With HISS, we obtain for the (001) facet of Y4CuIn [No. 11] (slab thickness = 8.4 Å) (remark: doubtful: it includes the strain energy of another functional's geometry) a surface formation energy of 1.3 J/m^2.
Calculations on the (110) facet of Ag4CuAl3 [No. 10] (slab thickness = 7.4 Å) with MACE-MPA-0 (machine-learned potential) (remark: doubtful: the cells may differ in a second way, such as a distortion that only some of them made, so their differences needn't come from the stated change) yield a surface formation energy of 0.7 J/m^2.
With hybrid DFT (HSE06), we obtain for the (010) surface of Pd2In [Pnma] (8.4 Å film) (remark: doubtful: it includes the strain energy of another functional's geometry) a surface formation energy of 1.3 J/m^2.
With HISS, we obtain for the (100) facet of Fe4CoPt3 [No. 139] (slab thickness = 7.5 Å) (remark: doubtful: it includes the strain energy of another functional's geometry) a surface formation energy of 1.7 J/m^2.
Calculations on the (10-10) facet of La3NiIn3Ge2 [No. 189] (slab thickness = 19.4 Å) with optB88-vdW (remark: doubtful: it includes the strain energy of another functional's geometry) yield a surface formation energy of 1.0 J/m^2.
With PET-OMAD-S (machine-learned potential), we obtain for the (110) facet of HfTiSi4 [No. 22] (slab thickness = 6.3 Å) a surface formation energy of 2.3 J/m^2.
Calculations on the (11-20) facet of TaMo3C2N2 [No. 187] (slab thickness = 7.2 Å) with PET-OMAD-S (machine-learned potential) yield a surface formation energy of 2.9 J/m^2.
With SevenNet-l3i5 (machine-learned potential), we obtain for the (110) facet of RhPdNiAl [No. 216] (slab thickness = 6.3 Å) a surface formation energy of 1.6 J/m^2.
Calculations on the (110) facet of Pd2ZnIn [No. 225] (slab thickness = 8.9 Å) with DFT-LDA yield a surface formation energy of 1.3 J/m^2.
Calculations on the (010) facet of KNaPdS2 [No. 36] (slab thickness = 5.5 Å) with DFT (PBEsol) yield a surface formation energy of 0.4 J/m^2.
Calculations on the (101) facet of CaTaIr [No. 129] (slab thickness = 3.7 Å) with DFT (PBEsol) yield a surface formation energy of 1.7 J/m^2.
Calculations on the (100) facet of TiNi4Cu3 [No. 139] (slab thickness = 9.1 Å) with DFT (r2SCAN) yield a surface formation energy of 2.2 J/m^2.
With PET-OMat-S (machine-learned potential), we obtain for the (110) facet of Mg5Rh4In [No. 123] (slab thickness = 4.4 Å) a surface formation energy of 1.2 J/m^2.
Calculations on the (100) facet of CdZnSSe [No. 31] (slab thickness = 14.2 Å) with Stillinger-Weber (force field) yield a surface formation energy of 0.9 J/m^2.
Calculations on the (100) surface of VWRu [P4/nmm] (6.1 Å film) with optB88-vdW (remark: doubtful: it includes the strain energy of another functional's geometry) yield a surface formation energy of 3.3 J/m^2.
Calculations on the (11-20) facet of BaNiGe2 [No. 166] (slab thickness = 6.1 Å) with PET-OMat-S (machine-learned potential) yield a surface formation energy of 0.6 J/m^2.
Calculations on the (100) facet of CdVO3 [No. 62] (slab thickness = 7.1 Å) with hybrid DFT (HSE06) yield a surface formation energy of 0.6 J/m^2.
Calculations on the (10-10) facet of AuAg [No. 164] (slab thickness = 9.9 Å) with hybrid DFT (HSE06) (remark: doubtful: it includes the strain energy of another functional's geometry) yield a surface formation energy of 0.8 J/m^2.
With PET-MAD-S 1.6 (machine-learned potential), we obtain for the (11-20) facet of AlB3As4 [No. 160] (slab thickness = 5.2 Å) a surface formation energy of 1.0 J/m^2.
With DFT (PBEsol), we obtain for the (010) facet of Ga3Al2P2Sb3 [No. 8] (slab thickness = 4.1 Å) a surface formation energy of 0.6 J/m^2.
Calculations on the (10-10) facet of Ba7Sr4Ca [No. 164] (slab thickness = 11.7 Å) with hybrid DFT (HSE06) (remark: doubtful: it includes the strain energy of another functional's geometry) yield a surface formation energy of 0.4 J/m^2.
With DFT-LDA, we obtain for the (11-20) facet of Ag3Al4 [No. 166] (slab thickness = 7.4 Å) (remark: doubtful: it includes the strain energy of another functional's geometry) a surface formation energy of 1.3 J/m^2.
Calculations on the (100) facet of Sc3Pd7 [No. 12] (slab thickness = 7.0 Å) with hybrid DFT (HSE06) (remark: doubtful: it includes the strain energy of another functional's geometry) yield a surface formation energy of 1.5 J/m^2.
With DFT (PBEsol), we obtain for the (11-20) surface of PtPd2Ge4 [R-3m] (9.8 Å film) a surface formation energy of 1.1 J/m^2.